Task: estimate the r²SCAN result for Pd2CuAg5 [Pbam].
Answer: plasma frequency ωp 6.82 eV, Fermi velocity vF (rms) 9.66 ×10⁵ m/s, λ × ρ0 10.9 ×10⁻¹⁶ Ω m², lowest plasma frequency ωp 6.76 eV, maximum plasma frequency 6.91 eV and resistivity × MFP along the best axis 10.7 ×10⁻¹⁶ Ω m²

Task: estimate the r²SCAN result for YSc [Pmma].
Answer: plasma frequency ωp 2.72 eV, Fermi velocity vF (rms) 3.12 ×10⁵ m/s, λ × ρ0 21.8 ×10⁻¹⁶ Ω m², lowest plasma frequency ωp 2.13 eV, maximum plasma frequency 3.40 eV and resistivity × MFP along the best axis 14.9 ×10⁻¹⁶ Ω m²

Task: estimate the r²SCAN result for Mg2HfRh5B2 [P4/mbm].
Answer: plasma frequency ωp 3.38 eV, Fermi velocity vF (rms) 5.02 ×10⁵ m/s, λ × ρ0 23.8 ×10⁻¹⁶ Ω m², lowest plasma frequency ωp 2.91 eV, maximum plasma frequency 4.16 eV and resistivity × MFP along the best axis 16.0 ×10⁻¹⁶ Ω m²

Q: What does r²SCAN give for Mg4Pd3Sn8 [P-4m2]?
A: The plasma frequency ωp is 4.84 eV, the Fermi velocity vF (rms) is 6.94 ×10⁵ m/s, the λ × ρ0 is 15.4 ×10⁻¹⁶ Ω m², the lowest plasma frequency ωp is 3.76 eV, the maximum plasma frequency is 5.30 eV and the resistivity × MFP along the best axis is 13.0 ×10⁻¹⁶ Ω m².

Task: estimate the r²SCAN result for Mg2Ru5SiP2 [P4/mbm].
Answer: plasma frequency ωp 3.52 eV, Fermi velocity vF (rms) 3.81 ×10⁵ m/s, λ × ρ0 18.2 ×10⁻¹⁶ Ω m², lowest plasma frequency ωp 2.78 eV, maximum plasma frequency 4.66 eV and resistivity × MFP along the best axis 10.6 ×10⁻¹⁶ Ω m²

Task: estimate the r²SCAN result for the Nb-W compound NbW3 [P4/mmm].
Answer: plasma frequency ωp 6.97 eV, Fermi velocity vF (rms) 9.08 ×10⁵ m/s, λ × ρ0 10.5 ×10⁻¹⁶ Ω m², lowest plasma frequency ωp 6.85 eV, maximum plasma frequency 7.21 eV and resistivity × MFP along the best axis 9.65 ×10⁻¹⁶ Ω m²

Task: estimate the r²SCAN result for lanthanum platinum silver germanide (La3Pt2Ag2Ge4) [Immm].
Answer: plasma frequency ωp 3.63 eV, Fermi velocity vF (rms) 4.39 ×10⁵ m/s, λ × ρ0 17.8 ×10⁻¹⁶ Ω m², lowest plasma frequency ωp 2.99 eV, maximum plasma frequency 3.95 eV and resistivity × MFP along the best axis 15.9 ×10⁻¹⁶ Ω m²

Task: estimate the r²SCAN result for the Ca-Au compound Ca2Au17 [R-3m].
Answer: plasma frequency ωp 4.52 eV, Fermi velocity vF (rms) 8.03 ×10⁵ m/s, λ × ρ0 20.7 ×10⁻¹⁶ Ω m², lowest plasma frequency ωp 3.73 eV, maximum plasma frequency 5.77 eV and resistivity × MFP along the best axis 14.1 ×10⁻¹⁶ Ω m²

Q: What does r²SCAN give for Ni2Bi3 [R-3c]?
A: The plasma frequency ωp is 4.04 eV, the Fermi velocity vF (rms) is 5.02 ×10⁵ m/s, the λ × ρ0 is 16.0 ×10⁻¹⁶ Ω m², the lowest plasma frequency ωp is 4.02 eV, the maximum plasma frequency is 4.09 eV and the resistivity × MFP along the best axis is 15.7 ×10⁻¹⁶ Ω m².

Task: estimate the r²SCAN result for Sc6SbAs5 [C2/m].
Answer: plasma frequency ωp 2.63 eV, Fermi velocity vF (rms) 6.94 ×10⁵ m/s, λ × ρ0 50.4 ×10⁻¹⁶ Ω m², lowest plasma frequency ωp 2.59 eV, maximum plasma frequency 2.66 eV and resistivity × MFP along the best axis 49.1 ×10⁻¹⁶ Ω m²

Q: What does r²SCAN give for the Ru-Rh compound Ru3Rh13 [Amm2]?
A: The plasma frequency ωp is 7.13 eV, the Fermi velocity vF (rms) is 4.85 ×10⁵ m/s, the λ × ρ0 is 5.07 ×10⁻¹⁶ Ω m², the lowest plasma frequency ωp is 6.66 eV, the maximum plasma frequency is 7.43 eV and the resistivity × MFP along the best axis is 4.75 ×10⁻¹⁶ Ω m².

Q: What does r²SCAN give for Ca2Co2RhIr2B4 [Fmmm]?
A: The plasma frequency ωp is 3.10 eV, the Fermi velocity vF (rms) is 3.41 ×10⁵ m/s, the λ × ρ0 is 19.5 ×10⁻¹⁶ Ω m², the lowest plasma frequency ωp is 2.81 eV, the maximum plasma frequency is 3.35 eV and the resistivity × MFP along the best axis is 18.5 ×10⁻¹⁶ Ω m².

Task: estimate the r²SCAN result for the Cr-Zn compound CrZn3 [I4/mmm].
Answer: plasma frequency ωp 4.61 eV, Fermi velocity vF (rms) 5.95 ×10⁵ m/s, λ × ρ0 14.5 ×10⁻¹⁶ Ω m², lowest plasma frequency ωp 2.73 eV, maximum plasma frequency 5.31 eV and resistivity × MFP along the best axis 11.3 ×10⁻¹⁶ Ω m²

Q: What does r2SCAN+rVV10 give for Y2MnFeCl2 [P3m1]?
A: The plasma frequency ωp is 1.82 eV, the Fermi velocity vF (rms) is 3.48 ×10⁵ m/s, the λ × ρ0 is 51.9 ×10⁻¹⁶ Ω m², the lowest plasma frequency ωp is 0.03 eV, the maximum plasma frequency is 2.23 eV and the resistivity × MFP along the best axis is 34.6 ×10⁻¹⁶ Ω m².

Task: estimate the r²SCAN result for the La-Ag-In compound La4Ag2In5 [P2/m].
Answer: plasma frequency ωp 3.16 eV, Fermi velocity vF (rms) 3.68 ×10⁵ m/s, λ × ρ0 19.9 ×10⁻¹⁶ Ω m², lowest plasma frequency ωp 2.32 eV, maximum plasma frequency 3.99 eV and resistivity × MFP along the best axis 13.6 ×10⁻¹⁶ Ω m²

Q: What does r²SCAN give for hafnium zirconium gold nitride (HfZrAuN) [Cmcm]?
A: The plasma frequency ωp is 3.37 eV, the Fermi velocity vF (rms) is 5.00 ×10⁵ m/s, the λ × ρ0 is 23.0 ×10⁻¹⁶ Ω m², the lowest plasma frequency ωp is 2.65 eV, the maximum plasma frequency is 4.09 eV and the resistivity × MFP along the best axis is 16.7 ×10⁻¹⁶ Ω m².

Q: What does r²SCAN give for the Ag-Sn compound AgSn2 [I4/mcm]?
A: The plasma frequency ωp is 7.02 eV, the Fermi velocity vF (rms) is 10.7 ×10⁵ m/s, the λ × ρ0 is 11.3 ×10⁻¹⁶ Ω m², the lowest plasma frequency ωp is 6.89 eV, the maximum plasma frequency is 7.29 eV and the resistivity × MFP along the best axis is 10.7 ×10⁻¹⁶ Ω m².

Q: What does r²SCAN give for the La-Ga-Al compound La3Ga3Al [C2/m]?
A: The plasma frequency ωp is 1.80 eV, the Fermi velocity vF (rms) is 2.42 ×10⁵ m/s, the λ × ρ0 is 41.3 ×10⁻¹⁶ Ω m², the lowest plasma frequency ωp is 1.51 eV, the maximum plasma frequency is 1.98 eV and the resistivity × MFP along the best axis is 33.9 ×10⁻¹⁶ Ω m².

Task: estimate the r²SCAN result for strontium palladium platinum phosphide (Sr4Pd5PtP6) [Immm].
Answer: plasma frequency ωp 2.98 eV, Fermi velocity vF (rms) 4.45 ×10⁵ m/s, λ × ρ0 28.0 ×10⁻¹⁶ Ω m², lowest plasma frequency ωp 1.84 eV, maximum plasma frequency 3.45 eV and resistivity × MFP along the best axis 21.0 ×10⁻¹⁶ Ω m²

Task: estimate the r²SCAN result for the Sc-Zr-Pd compound ScZr2Pd9 [P4/mmm].
Answer: plasma frequency ωp 3.56 eV, Fermi velocity vF (rms) 8.26 ×10⁵ m/s, λ × ρ0 33.0 ×10⁻¹⁶ Ω m², lowest plasma frequency ωp 3.37 eV, maximum plasma frequency 3.65 eV and resistivity × MFP along the best axis 31.0 ×10⁻¹⁶ Ω m²

Q: What does r²SCAN give for titanium iron nitride (Ti3Fe3N) [Fd-3m]?
A: The plasma frequency ωp is 1.61 eV, the Fermi velocity vF (rms) is 1.58 ×10⁵ m/s, the λ × ρ0 is 35.3 ×10⁻¹⁶ Ω m² and the transport spin polarization is 45 %.

Task: estimate the r²SCAN result for the La-Pt-Cu compound LaPtCu2 [R3m].
Answer: plasma frequency ωp 3.93 eV, Fermi velocity vF (rms) 5.59 ×10⁵ m/s, λ × ρ0 18.8 ×10⁻¹⁶ Ω m², lowest plasma frequency ωp 2.55 eV, maximum plasma frequency 4.47 eV and resistivity × MFP along the best axis 15.1 ×10⁻¹⁶ Ω m²

Q: What does r²SCAN give for TiFe2Pd8 [C2/m]?
A: The plasma frequency ωp is 3.03 eV, the Fermi velocity vF (rms) is 3.10 ×10⁵ m/s, the λ × ρ0 is 19.9 ×10⁻¹⁶ Ω m², the lowest plasma frequency ωp is 2.80 eV, the maximum plasma frequency is 3.37 eV and the resistivity × MFP along the best axis is 17.5 ×10⁻¹⁶ Ω m².

Q: What does r²SCAN give for lanthanum nickel antimonide (LaNi2Sb2) [P4/nmm]?
A: The plasma frequency ωp is 3.62 eV, the Fermi velocity vF (rms) is 4.95 ×10⁵ m/s, the λ × ρ0 is 19.9 ×10⁻¹⁶ Ω m², the lowest plasma frequency ωp is 2.94 eV, the maximum plasma frequency is 3.91 eV and the resistivity × MFP along the best axis is 16.7 ×10⁻¹⁶ Ω m².